First-principles data

At the transition-state theory on r2SCAN+rVV10 level, the reaction O-Mg(C5H5)* + H2O + H2O → O-Mg(OH)* + CpH + H2O (co-reactant's ligand exchange; following O-H* + MgCp2 → O-Mg(C5H5)* + CpH; the grafted Mg is bonded to one O and one OH of the surface) on α-cristobalite SiO2(101) with 4.9 single Si-OH groups per nm² (1.63 nm² cell) (remark: this method missed its lab check on barriers; the products lie above the transition state) shows a log10 of the rate constant of crossing the barrier in s⁻¹ (from the adsorbed state, 100 °C) of -1.7, a log10 of the rate constant of crossing the barrier in s⁻¹ (from the adsorbed state, 200 °C) of 1.2, a log10 of the rate constant of crossing the barrier in s⁻¹ (from the adsorbed state, 300 °C) of 3.2 and a log10 of the rate constant of crossing the barrier in s⁻¹ (from the adsorbed state, 400 °C) of 4.5.

At the r2SCAN with half a core hole level, an O atom (neighbours Ga at 1.91 Å (which has 4 O), Zn at 2.07 Å (4 O), Zn at 2.09 Å (4 O), Zn at 2.12 Å (4 O)) in reduced-density amorphous InGaZnO4 (ρ = 4.75 g cm⁻³) (defect-free, quenched sample 1, 1 eV broadening, energy scale calibrated to ZnO's measured peak) (remark: such values missed their lab check; a learned potential made the glass) shows an onset of the O K-edge absorption (where the cross-section reaches 0.25 Mb) of 532.05 eV, a centroid of the O K-edge absorption (over 528 to 548 eV) of 538.60 eV, a peak energy of the O K-edge absorption (1st of 3 peaks) of 534.2 eV, a peak energy of the O K-edge absorption (2nd of 3 peaks) of 536.9 eV and a peak energy of the O K-edge absorption (3rd of 3 peaks) of 539.3 eV.

At the RPBE//rev-vdW-DF2 level, the elementary step SiH3SiH2* + * → SiH3* + SiH2* on Mo(110) (remark: not checked against measurements) shows a reaction energy (each species adsorbed separately) of -1.42 eV.

At the transition-state theory on PBEsol level, a single Ni adatom on a 1-ML pseudomorphic Ni film on Ru(0001) (remark: not checked against measurements; it's partly embedded in the top layer; the added element's arrangement is assumed; the prefactor is assumed, and may be tenfold off) shows a rate per path of exchange with a surface atom (25 °C) of 400000 s⁻¹, a rate per path of exchange with a surface atom (100 °C) of 1.1e+07 s⁻¹, a rate per path of exchange with a surface atom (250 °C) of 4.8e+08 s⁻¹ and a rate per path of exchange with a surface atom (400 °C) of 4e+09 s⁻¹.

According to HISS + transition-state theory with r2SCAN prefactors, H at an interstitial site in amorphous Ga-Zn oxide (Ga:Zn = 1:5 at. ratio) (remark: a learned potential made the glass; the activation energy is too high, to judge by measurements) has a standard deviation over samples of the activation energy of the defect's diffusivity (charge +1, 100 to 400 °C) of 0.17 eV.

At the transition-state theory on optB88-vdW//r2SCAN+rVV10 level, the reaction O-H* + HfCpCl3 → O-HfCl3* + CpH (HfCpCl3 = trichloro(cyclopentadienyl)hafnium) at a full inhibitor layer of bis(dimethylamino)dimethylsilane (bound by SiMe2(NMe2)2 + H* → SiC4H12N* + C2H7N; 1.7 per nm²) on amorphous HfO2 with 6.7 OH per nm² (1.19 nm² cell, gas at 10 Pa) (remark: not checked against measurements; one patch of a glass that a learned potential made; with estimated vibrations) shows a log10 of the net rate per site in s⁻¹, ignoring competing reactions (150 °C) of -7.9, a log10 of the net rate per site in s⁻¹, ignoring competing reactions (250 °C) of -6.8 and a log10 of the net rate per site in s⁻¹, ignoring competing reactions (350 °C) of -6.0.

According to r2SCAN on HSE06 geometries, interstitial carbon neighboring interstitial carbon in diamond cubic Si (charge -1, spin 1/2, about Cs symmetry, nucleus: Si with 4 Si at 2.32 to 2.36 Å, 5.12 Å from the atom with the most spin, mean of 2 alike) has a net spin on the atom (in its Voronoi cell) of 0.017 electrons.